First-principles data

rSCAN predicts that pretulite (ScPO4) ((001) plane strained biaxially by -0.5%) has a hole conductivity effective mass (directional harmonic mean) of 2.335 m_0.